RhTeS2 [C2/m]
functional: HISS
bulk modulus: 106 GPa

HgMg<sub>5</sub>S<sub>3</sub>Se<sub>3</sub> [P3m1, No. 156]
functional: r2SCAN
hole mass (harmonic mean over directions): 0.505 m_e

BaPtSe<sub>6</sub> [P-1, No. 2]
functional: r2SCAN
volume: 34.3 Å³/atom

Cd<sub>3</sub>Hg<sub>3</sub>S<sub>4</sub>Te<sub>2</sub> [P3m1, No. 156]
functional: Stillinger-Weber (force field)
volume: 27.5 Å³/atom